Crystal, Space group, Case, Theory, Result
Rh, Fm-3m, "Ni on Rh's site at the 1/2⟨110⟩ 60° dislocation, Burgers vector 1/2⟨110⟩, line along ⟨110⟩, glide plane (111), one defect per 8.0 Å of line", DFT-PBEsol, nearest-neighbor distance of Ni in the bulk 2.65 Å; Löwdin atomic charge on Ni (bulk) 0.41 e
GaN, P6_3mc, "interstitial Ni at the core of the pure screw threading dislocation with b = [0001], [0001] Burgers vector, [0001] line, energetically preferred core among those found, defect–defect distance along the line 10.4 Å", DFT (r2SCAN), "Ni nearest-neighbour distance at the dislocation core (q = +1) 1.77 Å; Löwdin charge on Ni at the dislocation core in charge state +1 0.86 e; Hirshfeld magnetic moment of Ni at the dislocation core in charge state +1 0.46 Bohr magnetons; separation between the most favourable binding site and the centre of the dislocation core in charge state +1 0.2 Å; excess Voronoi volume of its most stable site in the clean dislocation core, for charge state +1 0.2 %"
Ge, Fd-3m, "nickel replacing germanium at the Shockley partial of 90° character, Burgers vector 1/6⟨112⟩, line along ⟨110⟩, glide plane (111), core structure: glide set, with the double-period reconstruction, one defect per 16.1 Å of line", DFT (r2SCAN), "Ni nearest-neighbour distance at the dislocation core (q = -2) 2.24 Å; Löwdin charge on Ni at the dislocation core in charge state -2 0.54 e; separation between the most favourable binding site and the centre of the dislocation core in charge state -2 1.0 Å; excess Voronoi volume of its most stable site in the clean dislocation core, for charge state -2 2.6 %"
SiC, P6_3mc, "substitutional Ni on the Si site at the C core of the basal 30° Shockley partial dislocation, 4H polytype, Burgers vector 1/3⟨1-100⟩, line along ⟨11-20⟩, glide plane (0001), core structure: glide set, with its core atoms paired along the line, one defect per 12.3 Å of line", DFT (r2SCAN), "shortest interatomic distance from Ni in the bulk crystal (charge state -1) 1.97 Å; Löwdin atomic charge on Ni in the bulk (q = -1) 1.12 e; m_Hirshfeld(Ni) in the bulk, q = -1 1.58 Bohr magnetons"